Computed values

According to PBEsol, Bi3SbSi6S18 (P3) (remark: doubtful: the cell and its end members may not have kept one structure) has a ΔE_mix vs. P63/m Bi₂Si₃S₉ and P63/m Sb₂Si₃S₉ of 0.887 meV/atom.